formula	space group	method	result
double perovskite Ba₂ScTaO₆	-	r2SCAN meta-GGA	static dielectric constant 38.1
RbAu3Ge	R3m	r2SCAN meta-GGA	highest zone-centre vibration of the computed cell 209.9 cm⁻¹